First-principles data

Within r2SCAN meta-GGA, the (010) surface of AlSiP3 (Pnma) (ending in half a plane of P over Al, from the bulk band edges) is found to have an E_vac − E_VBM of 5.11 eV.
Within r2SCAN meta-GGA, caesium dodecaborate(110) surface (Fm-3) (H-terminated, with 2 H, B and B2H2 beneath, from the bulk band edges) is found to have an E_vac − E_VBM of 7.41 eV.
The (001) surface of TlI (Cmcm) (ending in TlI over TlI, from the bulk band edges) was studied in HSE06 hybrid DFT, where its E_vac − E_VBM equals 5.75 eV. In experiments on TlI (Cmcm), the ionisation energy is 5.6 eV (p-type).
CrCaTeO6(0001) surface (P-31c) (terminated by a half layer of Ca, with 3 O beneath, from the bulk band edges) was studied in r2SCAN meta-GGA, where its E_vac − E_VBM equals 4.56 eV.
Within r2SCAN meta-GGA, Cu2BiO4(211) surface (I4_1/a) (BiO-terminated, with O beneath, from the bulk band edges) is found to have an E_vac − E_VBM of 4.83 eV.
ScLaTeO6(10-10) surface (P-31c) (terminated by Sc (out of ScTe), with 2 O, 2 O, Te (out of ScTe) and 2 O beneath, from the bulk band edges) was studied in r2SCAN meta-GGA, where its E_vac − E_VBM equals 6.14 eV.
The (101) surface of Ca2Bi (I4/mmm) (ending in half a plane of Ca over Ca and Bi, from the bulk band edges) was studied in HSE06 hybrid DFT, where its E_vac − E_VBM equals 2.85 eV.
potassium orthomolybdate(001) surface (C2/m) (terminated by 2 O, with KMo beneath, from the bulk band edges) was studied in HSE06 hybrid DFT, where its E_vac − E_VBM equals 8.04 eV.
SnZrF6(001) surface (P2/c) (F-terminated, with F and F beneath, from the bulk band edges) was studied in HSE06 hybrid DFT, where its E_vac − E_VBM equals 8.42 eV.
Al4InAgSe8(001) surface (C2) (AlSe-terminated, with Se beneath, from the bulk band edges) was studied in HSE06 hybrid DFT, where its E_vac − E_VBM equals 6.02 eV.
Within HSE06 hybrid DFT, bixbyite lutetium sesquioxide(110) surface (O-terminated, with LuO beneath, from the bulk band edges) is found to have an E_vac − E_VBM of 6.10 eV.
Ti4Gd2O11(001) surface (C2/c) (terminated by 2 O, with GdTiO beneath, from the bulk band edges) was studied in r2SCAN meta-GGA, where its E_vac − E_VBM equals 6.81 eV.
IrYO4(10-1) surface (P2_1/c) (terminated by 2 O, with O beneath, from the bulk band edges) was studied in r2SCAN meta-GGA, where its E_vac − E_VBM equals 5.96 eV.
The (0001) surface of WMo3Se4S4 (P3m1) (ending in S over W, S and Se, from the bulk band edges) was studied in r2SCAN+rVV10, where its E_vac − E_VBM equals 5.28 eV.
Zr7Cs3BCl20(01-12) surface (R-3c) (terminated by 2 Cl, with Zr beneath, from the bulk band edges) was studied in HSE06 hybrid DFT, where its E_vac − E_VBM equals 5.13 eV.
Within HSE06 hybrid DFT, NbCu3Te3Se(11-20) surface (R3m) (terminated by a half layer of Cu2Te2, with CuNbTeSe beneath, from the bulk band edges) is found to have an E_vac − E_VBM of 4.77 eV.
ordered Mg0.5Zn0.5O(102) surface (I-42d) (MgZnO2-terminated, with MgZnO2 beneath, from the bulk band edges) was studied in HSE06 hybrid DFT, where its E_vac − E_VBM equals 6.87 eV.
The (010) surface of AgBi3S5 (C2/m) (ending in AgBi3S5 over AgBi3S5, from the bulk band edges) was studied in r2SCAN meta-GGA, where its E_vac − E_VBM equals 4.93 eV.
Within r2SCAN+rVV10, the (110) surface of AuPS4 (P-1) (ending in S over S and S, from the bulk band edges) is found to have an E_vac − E_VBM of 5.95 eV.
Within HSE06 hybrid DFT, the (100) surface of LiTbO2 (Pnma) (ending in O over Tb, from the bulk band edges) (remark: 4f levels left out) is found to have an E_vac − E_VBM of 7.51 eV.
CoNa2GeO4(011) surface (Pc) (terminated by a half layer of Na, with Na and O beneath, from the bulk band edges) was studied in r2SCAN+U, where its E_vac − E_VBM equals 4.09 eV.
The (112) surface of BaLa2MnS5 (I4/mcm) (ending in half a plane of Mn2S2 over S, from the bulk band edges) was studied in HSE06 hybrid DFT, where its E_vac − E_VBM equals 5.72 eV.
Within r2SCAN meta-GGA, InSiO3(10-10) surface (P-31m) (terminated by 2 O, with Si beneath, from the bulk band edges) is found to have an E_vac − E_VBM of 7.78 eV.
C6H4Cl2CuN2S(010) surface (P2_1/m) (H-terminated, with C beneath, from the bulk band edges) was studied in HSE06 hybrid DFT, where its E_vac − E_VBM equals 5.91 eV.